r2SCAN+rVV10 shifted to the HSE06 gap run on C10H8I3N2Sb (P-1, no. 2) finished: computed onset above band gap = 0.15 eV, onset of direct absorption at 10 per μm = 3.34 eV, direct absorption at 589 nm = 0.00 per μm, efficiency of an ideal solar cell 0.5 μm thick by direct absorption = 12.9 %
r2SCAN+rVV10 run on C2H12N6O8S2Zn (I-42d, no. 122) finished: mean Bader basin volume (Zn) = 10.3 Å³, mean Bader basin volume (C) = 4.5 Å³, mean Bader basin volume (O) = 16.0 Å³, mean Bader basin volume (N) = 17.3 Å³, mean Bader basin volume (H) = 2.8 Å³, mean Bader basin volume (S) = 3.5 Å³
DFT (r2SCAN) run on Sc2GaSi (scandium gallium silicide) (Amm2, no. 38) finished: permittivity at 633 nm (ε1) = 6.8, permittivity at 633 nm (ε2) = 13
hybrid DFT (HSE06) run on BaPdThSe3 (barium palladium thorium selenide) (Cmcm, no. 63) finished: computed band gap = 1.4 eV
DFT (r2SCAN) run on Sr2Au6Sn3 (P-62m) finished: plasma frequency = 3.58 eV, rms Fermi velocity = 5.40 ×10⁵ m/s, resistivity times mean free path = 24.2 ×10⁻¹⁶ Ω m², lowest plasma frequency = 3.01 eV, highest plasma frequency = 4.49 eV, resistivity times mean free path along best axis = 16.6 ×10⁻¹⁶ Ω m²
DFT (r2SCAN) run on Rb3Tl2O4 (rubidium thallium oxide) (C2/c, no. 15) finished: plasma frequency = 1.94 eV, rms Fermi velocity = 4.17 ×10⁵ m/s, resistivity times mean free path = 55.3 ×10⁻¹⁶ Ω m², lowest plasma frequency = 0.66 eV, highest plasma frequency = 2.42 eV, resistivity times mean free path along best axis = 36.3 ×10⁻¹⁶ Ω m²
DFT (r2SCAN) run on Ti-Pt-Ga-Bi compound Ti2Pt2GaBi (I-42d, no. 122) finished: energy above hull = 0.0 meV/atom, cohesive energy = 5.10 eV/atom, density = 10.89 g/cm³, formation energy with spin-orbit coupling = -0.761 eV/atom
DFT (r2SCAN) run on TaW5Mo4 (P4/mmm) finished: formation energy = 0.0 eV per atom
hybrid DFT (HSE06) run on InAlI4 (P21/m) finished: computed least direct gap = 3.45 eV, computed band gap with spin-orbit coupling = 3.33 eV, computed least direct gap with spin-orbit coupling = 3.33 eV
r2SCAN+U run on Sr2Cr3O8 (strontium chromium oxide) (P-1, no. 2) finished: bulk modulus = 130 GPa
DFT (r2SCAN) run on Sr-Mg compound SrMg2 (Imma, no. 74) finished: interband ε2 (3 eV) = 3.3, interband ε2 (5 eV) = 1.8
DFT (r2SCAN) run on La3Co4Ga4 (I-43m) finished: formation energy = -0.4 eV per atom